Calculated properties

- MoRuGe₄ (space group P2₁/m, No. 11), (010) slab, t_film = 7.0 Å: vdW-DF-C09 (remark: doubtful: it includes the strain energy of another functional's geometry) surface energy 1.63 J/m2
- NbMo3 (space group Fm-3m), (110) surface, 11.2 Å film: r2SCAN+D3(BJ)-ATM surface energy 3.22 J/m2
- MgIr4 (space group I4/m), (110) surface, 8.6 Å film: r2SCAN+rVV10 surface energy 3.58 J/m2
- Hf₆VAs₂ (space group P-62m, No. 189), (10-10) slab, t_film = 19.1 Å: HSE06 (remark: doubtful: it includes the strain energy of another functional's geometry) surface energy 1.44 J/m2
- TaNi (space group P4/nmm, No. 129), (001) slab, t_film = 5.8 Å: EAM (force field) surface energy 2.95 J/m2
- LaAuGaAl₂ (space group Imm2, No. 44), (100) slab, t_film = 4.3 Å: PBEsol surface energy 1.28 J/m2
- YZrGe (space group I4/mmm, No. 139), (100) slab, t_film = 8.2 Å: MACE-MPA-0 (machine-learned potential) surface energy 1.36 J/m2
- NaMg₂AlS₄ (space group I-42m, No. 121), (100) slab, t_film = 15.0 Å: HISS (remark: doubtful: it includes the strain energy of another functional's geometry) surface energy 0.81 J/m2
- ZrPdAg (space group P6₃/mmc, No. 194), (11-20) slab, t_film = 7.1 Å: PET-OMAD-S (machine-learned potential) surface energy 1.37 J/m2
- Ni₆In₂C (space group Fm-3m, No. 225), (111) slab, t_film = 4.3 Å: r2SCAN+rVV10 surface energy 1.75 J/m2
- Mg₄CuZn (space group I422, No. 97), (100) slab, t_film = 13.1 Å: HSE12s (remark: doubtful: it includes the strain energy of another functional's geometry) surface energy 0.94 J/m2
- Rb₂ZnAsH (space group P2₁/m, No. 11), (100) slab, t_film = 13.4 Å: r2SCAN+SOC surface energy 0.13 J/m2
- NbCuAl (space group I4mm, No. 107), (110) slab, t_film = 8.1 Å: HSE06 (remark: doubtful: it includes the strain energy of another functional's geometry) surface energy 1.94 J/m2
- Ag₃Cu₄ (space group I4/mmm, No. 139), (100) slab, t_film = 5.7 Å: r2SCAN surface energy 1.38 J/m2
- TaNbW₆ (space group Imm2, No. 44), (010) slab, t_film = 9.0 Å: HSE06 (remark: doubtful: it includes the strain energy of another functional's geometry) surface energy 3.48 J/m2
- Cs2AsF5 (space group I4mm), (100) surface, 6.6 Å film: PBEsol surface energy 0.15 J/m2